DFT results

We ran LDA on the (110) surface of Fe3Al (Fm-3m) (4.1 Å film) and found that its work function is 4.90 eV.
We ran PBEsol on the (100) surface of SrAg2As2 (P4/nmm) (4.4 Å film) and found that its work function is 4.07 eV.
When the (110) surface of CsCl-type SiCo (Pm-3m) (17.7 Å film) is calculated with PBEsol, the work function is 4.91 eV. In experiments on SiCo (P213), the work function is 4.87 eV (polycrystal).
We ran PBEsol on the (100) surface of D023 zirconium trialuminide (8.0 Å slab) and found that its work function is 4.31 eV. As measured, ZrAl3 (phase not stated) has a work function of 3.31 eV (1400 K, approximate).